DFT results

crystal & symmetry & system & theory & remark & result \\
\hline
Co-doped Ir Σ5 (310)[001] symmetric tilt grain boundary (fcc) & - & one solute per 0.94 nm² of boundary area & PBEsol & the same calculation in r2SCAN missed its lab check & segregation energy from a substitutional site in bulk Ir (negative if bound) (most stable site) -0.14 eV \\
Ti-substituted Pca2₁ HfO$_{2}$, 6.25% of cation sites & - & single-domain (001) epitaxial film at +1% in-plane biaxial strain, single Hf$_{30}$Ti$_{2}$O$_{64}$ SQS, 1 ∥ long axis, 3 ∥ polarization defined relative to the fluorite phase & PBEsol & not checked against measurements & elastic constant C11 274 GPa; elastic constant C22 367 GPa; elastic constant C33 359 GPa; elastic constant C23 106 GPa; elastic constant C13 69 GPa; elastic constant C12 87 GPa \\
initially bare TiN(100), after replacing 1.4 N per nm² by 3 Cl each & - & removal of one surface atom as TiCl(g), 0.71 nm² cell & rev-vdW-DF2//r2SCAN+rVV10 & not checked against measurements; an upper bound & removal energy (at the easiest site found, with any ligands taken from the surface) 7.82 eV \\
third intermediate in the aqueous cleavage of the Si-O bond of SiF3-OSiH3 (a cluster model of SiO2) by F⁻ & - & 3 further explicit waters, etchant at 1 mol/L, associative path; at this point: adduct & B3LYP-D4/C-PCM & - & Si-O distance (bond to the leaving group) 1.965 Å \\
free-standing Hf$_{0.5}$Zr$_{0.5}$O$_{2}$ slab (parent phase: tetragonal P42/nmc, orientation: (100), cation layers: 8) & - & uncapped, 1×2 surface supercell, Hf and Zr each occupying every other cation plane, face indexed on a 3.6 × 3.6 × 5.2 Å lattice & r2SCAN on r2SCAN+rVV10 geometries & not checked against measurements; the film left that phase as it relaxed, and what it became depends on the search & excess energy per surface area (mean of both faces, relative to the crystal) 1.322 J/m²; energy relative to the bulk monoclinic (P21/c) phase 496.3 meV per cation; magnitude of the difference between its faces' vacuum levels 0.00 eV \\
Ru(0001), with a full layer of H in fcc hollows & - & N atom (in C6H18N3Sn; bonded to 2 C and Sn; one of 2 alike) of reacted Sn(NMe2)4 (split into C6H18N3Sn (on Ru) and C2H7N (with H from the slab, with no bond to the surface)), coverage 0.99 per nm² & RPBE ΔSCF on r2SCAN+rVV10 geometries & its lab check passed, but had no case like this; other products may be lower; a charge-transfer final state, so the main line may lie higher & core-level N 1s binding energy (from the Fermi level, calibrated to one measured line) 397.40 eV \\
amorphous RuO$_{2}$ film on Ru(0001) bearing 3.8 OH/nm² (model of the native oxide on Ru) & - & reaction [C4H12NSi]* + Ru(tmm)(CO)3 → [C4H12NSi]Ru(tmm)(CO)2* + CO (Ru(tmm)(CO)3 = tricarbonyl(trimethylenemethane)ruthenium) at a full inhibitor layer of bis(dimethylamino)dimethylsilane (bound by SiMe2(NMe2)2 + H* → SiC4H12N* + C2H7N; 1.9 per nm²), slab cell with a surface area of 1.57 nm² & r2SCAN+rVV10 & an unconfirmed saddle; one patch of a glass that a learned potential made & reacting Ru-N distance at the transition state 3.11 Å; reacting Ru-C distance at the transition state 2.93 Å \\
a free-standing (001) film of 6 cation layers cut from monoclinic (P21/c) ZrO2 & - & with 1 × (O replaced by 2 F) on each face per 27 Å² cell & HSE06 on r2SCAN+rVV10 geometries & not checked against measurements; the k-mesh can miss a band edge & ionisation energy (mean of both faces) 8.37 eV; electron affinity (mean of both faces) 3.17 eV; calculated band gap (counting any surface states) 5.20 eV \\
otherwise H-covered Ge(110) & - & band of the Si-H stretch of SiH3 bonded to Ge (one mode per cell) at the reacting site before the step SiH3* → SiH* + H2(g) (at two bonded surface atoms (Ge-SiH3 and Ge-H)), 1.4 nm² cell & r2SCAN+rVV10 & - & harmonic wavenumber 2240 cm-1; anharmonic wavenumber (Morse estimate) 2163 cm-1; harmonic wavenumber with D in place of H 1616 cm-1 \\
amorphous HfO2 with 6.7 OH per nm² & - & reaction O-H* + HfCp(NMe2)3 → O-Hf(C5H5)(NMe2)2* + HNMe2 (HfCp(NMe2)3 = (cyclopentadienyl)tris(dimethylamido)hafnium) at a full inhibitor layer of methanethiol (bound by MeSH + OH* → CH3S* + H2O; 3.3 per nm²), less one molecule per cell,, 1.19 nm² cell, gas at 10 Pa & transition-state theory on HSE06-D3(BJ)//r2SCAN+rVV10 & not checked against measurements; a spectator ligand has slipped on or left its metal; one patch of a glass that a learned potential made; with estimated vibrations & log10 of the net rate per site in s⁻¹, ignoring competing reactions (150 °C) 3.7; log10 of the net rate per site in s⁻¹, ignoring competing reactions (250 °C) 3.4; log10 of the net rate per site in s⁻¹, ignoring competing reactions (350 °C) 2.2 \\
Mg(OH)⁺ formation from gaseous MgF(OH)⁺ by neutral loss of F & - & - & ωB97M-V//ωB97X-D3(BJ) & not checked against measurements & dissociation energy at 0 K 2.58 eV \\
β-Ga2O3 & C2/m & Cr on Ga's site, charge +2, spin 1/2, on the Ga site with 4 O at a mean 1.84 Å, about Cs symmetry, nucleus: O with 1 Cr at 1.71 Å and 2 Ga at 1.92 to 2.13 Å, 1.71 Å from the atom with the most spin, mean of 2 alike & PBEsol on HSE06 geometries & the sign means little, as η is near 1 & quadrupole coupling eQVzz/h of ¹⁷O 2.88 MHz \\
amorphous indium gallium zinc oxide with an atomic ratio of In:Ga:Zn = 5:1:6 & - & Ga atom (bonded to 4 O; 3.63 Å from the defect) at interstitial H (charge -1; as H on metal; nearest metals Zn at 1.6 Å, Zn at 1.7 Å, In at 2.7 Å, In at 3.4 Å and Ga at 3.6 Å) & r2SCAN & such values missed their lab check; a learned potential made the glass; usually not the lowest form at this charge; includes a lasting rearrangement of the glass; the sign means little, as η is near 1 & quadrupole coupling C_Q of ⁷¹Ga -17.1 MHz; field-gradient asymmetry η 0.96 \\
amorphous indium gallium zinc oxide with an atomic ratio of In:Ga:Zn = 1:1:4 & - & Zn atom (bonded to 4 O; 3.56 Å from the defect) at an O vacancy holding one H (charge -1; as H on metal; the missing O was bonded to 1 In, 1 Ga and 1 Zn; nearest metals Ga at 2.0 Å, In at 2.1 Å, Zn at 2.4 Å, In at 3.2 Å and Zn at 3.5 Å) & r2SCAN & such values missed their lab check; a learned potential made the glass; it may ionize in a larger cell; metals trap two of the electrons, and in HSE06 such forms are almost never as stable as charge +1 & quadrupole coupling C_Q of ⁶⁷Zn 28.6 MHz; field-gradient asymmetry η 0.36 \\
the reaction SiCl2F* → SiCl2* + F* on Ru/Si-terminated CsCl-type RuSi(110) & - & - & optB88-vdW//rev-vdW-DF2 & not checked against measurements & reaction energy (each species adsorbed separately) 0.62 eV \\
*SiF$_{2}$CH$_{3}$ → *CH$_{3}$ + *SiF$_{2}$ on the Si-terminated (10$\bar{1}$2) facet of NbSi$_{2}$ & - & - & harmonic transition-state theory on optB88-vdW//rev-vdW-DF2 & the same calculation in rev-vdW-DF2 missed its lab check on barriers & log10 of the forward rate constant in s⁻¹ (200 °C) 2.0; log10 of the forward rate constant in s⁻¹ (300 °C) 3.7; log10 of the forward rate constant in s⁻¹ (400 °C) 5.0; log10 of the backward rate constant in s⁻¹ (300 °C, per site at unit coverages) 4.7 \\
the reaction Ni(CH2CHCH2)2(g) + 6 SiH2Cl2(g) → NiSi2(s) + 4 SiHCl3(g) + 2 CH3CHCH2(g) + 3 H2(g) & - & - & RPBE//rev-vdW-DF2 & this method missed its lab check, putting depositions too far uphill & electronic reaction energy -2.66 eV; reaction free energy with each gas at 1 bar (200 °C) -3.55 eV; reaction free energy with each gas at 1 bar (300 °C) -3.75 eV; reaction free energy with each gas at 1 bar (400 °C) -3.94 eV \\
Si$_{2}$N$_{2}$O (amorphous) & - & reaction Si-O + NH3 → Si-NH2 + H-O of one molecule with one Si-O bond, 3-bond average, typical sites & PBE0-D3(BJ) on r2SCAN+rVV10 geometries & barely checked against measurements; a learned potential made the glass; probably about 0.2 eV too low, to judge by coupled cluster on molecules; at some sites the attacked bond doesn't fully break; at some sites a higher saddle may lie on the way & transition-state energy (relative to the free gas and the empty glass) 2.85 eV \\
near-interface oxygen vacancy in a-Al$_{2}$O$_{3}$/a-InGaZnO$_{4}$ & - & at a depth of 0.4 Å in amorphous Al$_{2}$O$_{3}$ from interface 2, with 2 Al and 2 In nearest neighbors & HSE06 & one site in one model; includes a wider rearrangement of the stack; not converged with the cell's size; an unsure charge correction; a lower structure may be missing; this method missed its lab check & effective correlation energy U (charge +1) -1.58 eV \\
gaseous tetrakis(diethylamido)titanium (Ti(NEt2)4) & - & N atom (bonded to 2 C and Ti; one of 4 alike), one molecule in free space & RPBE ΔSCF on r2SCAN+rVV10 geometries & - & core-level N 1s binding energy (from the vacuum level, calibrated to one measured line) 402.34 eV; core-level N 1s binding-energy shift (relative to N bonded to 3 H in gaseous NH3) -3.18 eV \\
isolated neutral N–Y atom pair & - & lowest electronic state found, head-on collision, vs. center-of-mass energy & scalar-relativistic CCSD(T) & not checked against measurements & distance of closest approach (at 1 eV) 1.382 Å; distance of closest approach (at 3 eV) 1.327 Å; distance of closest approach (at 10 eV) 1.206 Å; distance of closest approach (at 30 eV) 1.041 Å; distance of closest approach (at 100 eV) 0.832 Å; distance of closest approach (at 300 eV) 0.626 Å \\
tetragonal (P42/nmc) Hf0.5Zr0.5O2 with Ti on 37.5% of the cation sites & - & stress-free, one quasi-random Ti12Hf10Zr10O64 cell & r2SCAN+rVV10 & the tetragonal cell is distorted, and is tetragonal only on average & density 6.873 g/cm³; effective polar phonon frequency 235 cm-1 \\
Al on Ti's site in amorphous TiSi & - & mean over sites & r2SCAN & not checked against measurements; a learned potential made the glass; some hops end in hardly any well; sites were chosen for an easy hop of the host's atom & barrier to hop into a neighbouring Ti vacancy 0.22 eV \\
reaction Al(acac)(CH3)2* → Al(acac)(CH3)* + CH3* on Al/Ir-terminated IrAl(110) & - & acac: acetylacetonate & optB88-vdW//rev-vdW-DF2 & this method puts whole depositions too far uphill; a bond is so stretched that an adsorbate may be little more than its pieces & reaction energy (each species adsorbed separately) -0.62 eV \\
reaction C2* → 2 C* on Si-terminated ZrSi2(021) (axes c < a < b) & - & - & RPBE//rev-vdW-DF2 & not checked against measurements & reaction energy (each species adsorbed separately) -0.56 eV \\
amorphous In-Zn-O with In:Zn = 1:1 & - & O atom (bonded to 2 In and 2 Zn; 2.98 Å from the defect) at an O vacancy (charge 0; the missing O was bonded to 2 In and 1 Zn; nearest metals In at 1.7 Å, Zn at 1.7 Å, In at 1.8 Å, Zn at 3.4 Å and Zn at 3.5 Å) & r2SCAN & not checked against measurements; a learned potential made the glass; with the core hole its sign may differ & initial-state O 1s binding-energy shift (relative to its element's mean in the defect-free film) -0.18 eV; initial-state O 1s binding-energy shift (relative to the same atom without the defect) 0.11 eV \\
amorphous SiO$_{2}$ slab terminated with OH at an areal density of 4.1 nm⁻² & - & etch step (*O)3SiF + H2(g) → (*O)2SiHF + *OH (H2 breaking the Si-O back bond), cleavage of the 1.63 Å bond of the Si initially coordinated by F at 1.58 Å and O at 1.60, 1.61 and 1.63 Å, cell area 1.45 nm² & HSE06-D3(BJ)//r2SCAN+rVV10 & one patch of a glass that a learned potential made; one site of one small amorphous model; the reference surface relaxed to a lower form; the surface is metastable, as it has a lower form & calculated gap of the thin slab with its surface states (before the step) 7.36 eV; highest occupied level of the slab (before the step, relative to vacuum) -9.26 eV; lowest unoccupied level of the slab (before the step, relative to vacuum) -1.91 eV; calculated gap of the thin slab with its surface states (at the transition state) 6.93 eV; calculated gap of the thin slab with its surface states (with the products adsorbed) 7.56 eV \\
amorphous InGaZnO$_{4}$ generated with a cooling rate of 3 K/ps & - & Zn atom (neighbours O at 1.95, 1.97 and 2.03 Å; H at 1.61 Å; nearest metal Zn at 2.80 Å; 1.61 Å from the defect) at interstitial H (charge -1; as H on metal; nearest metals Zn at 1.6 Å, Zn at 1.9 Å, In at 2.5 Å, Zn at 2.7 Å and In at 2.8 Å) & LAK ΔSCF on r2SCAN geometries & not checked against measurements; a learned potential made the glass; usually not the lowest form at this charge; includes a lasting rearrangement of the glass; without the cell's charged background, about 0.2 eV higher per unit of positive charge & core-level Zn 2p binding-energy shift (relative to its element's mean in the defect-free film) -0.14 eV \\
amorphous Ga-Zn oxide (Ga:Zn = 1:5) & - & O atom (neighbours Ga at 1.83 Å (which has 4 O), Zn at 1.91 Å (2 O), Zn at 1.95 Å (4 O); 3.79 Å from the defect) at an O vacancy holding one H (charge 0; as H on metal; the missing O was bonded to 4 Zn; nearest metals Zn at 1.7 Å, Zn at 2.1 Å, Zn at 2.2 Å, Zn at 2.7 Å and Ga at 3.2 Å) & r2SCAN & not checked against measurements; a learned potential made the glass; it may ionize in a larger cell; this form is never the stable one in HSE06 & isotropic ¹⁷O hyperfine coupling -70.5 MHz; principal ¹⁷O hyperfine value (smallest in size) -65.1 MHz; principal ¹⁷O hyperfine value (middle in size) -65.5 MHz; principal ¹⁷O hyperfine value (largest in size) -80.9 MHz \\
RhBe & Pm$\bar{3}$m & at the r2SCAN equilibrium geometry & LAK & - & mean Fermi velocity 8.89 ×10⁵ m/s \\
gas-phase reaction Zr(NMe2)3(NEtMe) → ZrH(NMe2)3 + MeN=CHMe & - & - & ωB97M(2)//PBE0-D3(BJ) & not checked against measurements & reaction enthalpy at 298 K 172.8 kJ/mol \\
TaN(100) (cubic, clean, distorted) & - & surface Ta atom (bonded to 5 N, and to O of the adsorbate; 0.1 Å below the adsorbate-free surface's top heavy atom; Ta-N 1.96 to 2.72 Å, Ta-adsorbate O 1.92 Å) beside reacted O3 (split into 3 × O (on Ta)), adsorbed at an areal density of 0.65/nm² & r2SCAN on r2SCAN+rVV10 geometries & the thin slab distorts; the surface is metastable, as it has a lower form; other products may be lower & Bader charge of Ta (ground state) 2.30 e; Bader charge of Ta (with the core hole, counting its charge) 1.87 e \\